{"compound": "reaction Ni(iPr-amd)2* → Ni(CH3CH(CH3)NC(CH2)NCH(CH3)CH3)(iPr-amd)* + H* on Ni/Si-terminated NiSi(111) precovered with 1.3 N(CH3)2 per nm²", "system": "1.54 nm² cell, iPr-amd: N,N'-diisopropylacetamidinate", "method": "harmonic transition-state theory on rev-vdW-DF2", "remark": "this method missed its lab check on clean surfaces' barriers; the layer rearranges into a higher form than its reference, and a lower one may exist; may be too fast, as any rise to the separated fragments isn't counted", "log10 of the forward rate constant in s⁻¹ (200 °C)": 2.1, "log10 of the forward rate constant in s⁻¹ (300 °C)": 4.0, "log10 of the forward rate constant in s⁻¹ (400 °C)": 5.2}
{"compound": "CH2CHCH2* + O* -> CH2CHCH* + OH* on Pt (111)", "method": "harmonic transition-state theory on RPBE//rev-vdW-DF2", "log10 of the forward rate constant in s⁻¹ (200 °C, per site at unit coverages)": -0.6, "log10 of the forward rate constant in s⁻¹ (300 °C, per site at unit coverages)": 1.9, "log10 of the forward rate constant in s⁻¹ (400 °C, per site at unit coverages)": 3.7, "log10 of the backward rate constant in s⁻¹ (300 °C, per site at unit coverages)": 2.9}
{"compound": "reaction Ru(CH2CHCHCH2)(PhEt)* → Ru(CH2CHCCH2)(PhEt)* + H* on Ru(10-15) precovered with 5.9 CO per nm²", "system": "1.69 nm² cell, PhEt: ethylbenzene", "method": "harmonic transition-state theory on rev-vdW-DF2", "remark": "this method missed its lab check on clean surfaces' barriers; an adsorbed state may be short-lived; may be too fast, as any rise to the separated fragments isn't counted", "log10 of the forward rate constant in s⁻¹ (200 °C)": 6.7, "log10 of the forward rate constant in s⁻¹ (300 °C)": 7.7, "log10 of the forward rate constant in s⁻¹ (400 °C)": 8.5}
{"compound": "CO loss from adsorbed Ir(hfac)(CO)2, Ir(hfac)(CO)2* → Ir(hfac)(CO)* + CO*, on Ir(211) at an H precoverage of 5.5 nm⁻²", "system": "1.82 nm² cell, hfac: hexafluoroacetylacetonate", "method": "harmonic transition-state theory on optB88-vdW//rev-vdW-DF2", "remark": "the same calculation in rev-vdW-DF2 missed its lab check on clean surfaces' barriers; may be too fast, as any rise to the separated fragments isn't counted", "log10 of the forward rate constant in s⁻¹ (200 °C)": 12.5, "log10 of the forward rate constant in s⁻¹ (300 °C)": 12.5, "log10 of the forward rate constant in s⁻¹ (400 °C)": 12.6, "log10 of the reaction probability per collision from the gas (300 °C, if the layer doesn't block it)": 0.0}